DFT results

The etch step HBr(g) → Br (on 1 Zr) + H (on 1 O) (HBr splitting its H-Br bond, starting over Zr and O) on fluorinated monoclinic ZrO2(-111), with 18.0 F per nm² (simulation box with 1.33 nm² in-plane area) was studied in rev-vdW-DF2//r2SCAN+rVV10 (remark: not checked against measurements; the surface is metastable, as it has a lower form), where its adsorption energy before reaction (negative if bound) equals -0.29 eV. Within vdW-DF2, CF₂ adsorbed on the clean NiAl(110) surface (coverage 1.08 per nm², reacted: split into CF (on Al and Ni) and F (on Al), 1 C-F bond opened) (remark: the same calculation in r2SCAN+rVV10 missed its lab check; other products may be lower) is found to have a reactive adsorption energy from the gas (negative if exothermic) of -3.01 eV. the transition state of the gas-phase reaction Si(CH3)3(N(CH3)2) + cyclo[OSiH2OSiH2] → Si(CH3)3(OSiH2OSiH2N(CH3)2) (singlet path; second reactant: a molecular model of a siloxane ring of two Si; surface modeled: silica) was studied in ωB97X-D3(BJ), where its Si-N distance (forming bond) equals 1.84 Å and its Si-N Mayer bond order (forming bond) equals 0.80. Within r2SCAN, Bi on Al's site in corundum (Al2O3) is found to have a distance from the Bi atom to its nearest neighbour, O (charge -2) of 2.14 Å and a displacement of the Bi atom from the lattice site (charge -2) of 0.72 Å. An O atom (bonded to 2 In and 1 Ga at 1.82 to 2.13 Å) in amorphous phase of In-Ga-Zn-O with 2:1:1 cation stoichiometry (quenched sample no. 3, free of defects) was studied in HSE06 on r2SCAN geometries (remark: such values missed their lab check; a learned potential made the glass), where its quadrupole coupling C_Q of ¹⁷O equals 6.40 MHz. Within r2SCAN-D4//ωB97X-D3(BJ), the gas-phase dissociative electron attachment e⁻ + CoCl2(SMe2) → CoCl2⁻ + Me2S (remark: not checked against measurements) is found to have a thermochemical threshold energy at 0 K of -1.44 eV. the aqueous reaction H3PO4 + Ga(OH)2(OGaF(OH)(H2O))(H2O) → P(O)(OH)2(OGaF(OH)(H2O)) + Ga(OH)3(H2O) (in pure water, 1 M undissociated molecules, continuum solvation only) was studied in ωB97M-V/SMD//B3LYP-D4 (remark: checked against only a few measurements), where its Gibbs energy of reaction at 25 °C equals 1.9 kJ/mol and its electronic energy of reaction equals 5.4 kJ/mol. nitrogen vacancy near the SiO₂/GaN(11̄00) interface (1.8 Å from interface 2 on the GaN side, site with 4 Ga neighbors) was studied in HSE06 (remark: one site in one model; one charge is only metastable; the defect moves or rebonds away from this site; this method missed its lab check), where its transition level above valence band of amorphous SiO2 (+1/-1) equals 4.92 eV and its transition level below conduction band of amorphous SiO2 (+1/-1) equals 2.56 eV. Within r2SCAN+rVV10, wurtzite GaN with In on 16.7% of the cation sites ((0001) film at +3% biaxial strain, one quasi-random Ga40In8N48 cell) is found to have a mean Born effective charge of Ga (perpendicular to c) of 2.71 e, a mean Born effective charge of Ga (along c) of 2.80 e, a mean Born effective charge of In (perpendicular to c) of 2.79 e, a mean Born effective charge of In (along c) of 3.02 e, a mean Born effective charge of N (perpendicular to c) of -2.73 e and a mean Born effective charge of N (along c) of -2.84 e. Within B2GP-PLYP-D3(BJ)//ωB97X-D3(BJ), the dissociative (e,2e) reaction of gas-phase IrF₆ leading to neutral IrF₅ and the F⁺ ion (remark: not checked against measurements; includes a large, rough spin-orbit shift) is found to have a thermochemical threshold energy at 0 K of 20.44 eV. rutile TiO₂ ((101) film strained 25% of the way to the lattice of WO2, space group P1, the ideal rutile cell's axes) was studied in PBEsol on r2SCAN+rVV10 geometries (remark: this method missed its lab check; its symmetry isn't settled), where its optical permittivity along a equals 7.13, its optical permittivity along b equals 7.23 and its optical permittivity along c equals 8.81. Within PBEsol + Boltzmann transport, Heusler MgNi₂In (remark: the same calculation in r2SCAN missed its lab check) is found to have a phonon-limited resistivity at 295 K of 6.11 μΩ cm, a phonon-limited resistivity at 373 K of 7.84 μΩ cm and a phonon-limited resistivity at 673 K of 14.5 μΩ cm.